Calculated properties

r2SCAN+rVV10 on rescaled r2SCAN geometries gives boron trapped by the aluminum vacancy in niobium trialuminide [No. 139] (symmetry-distinct Al site of lowest energy, 4 B–Nb and 8 B–Al contacts) (remark: not checked against measurements) a binding energy of interstitial B to the vacancy (positive if they attract, without zero-point energy) of 2.26 eV and a binding energy of interstitial B to the vacancy (positive if they attract, with zero-point energy from r2SCAN) of 2.35 eV.